First-principles data

Q: What does r2SCAN give for RhAl (CsCl prototype), Σ5 (310)[001] symmetric tilt GB, Cu on Rh site (on the Rh site under the strongest compression, 1 solute/0.84 nm²) (remark: not checked against measurements)?
A: The solute segregation energy, referenced to a substitutional site in bulk RhAl (negative values favour segregation) is -0.19 eV.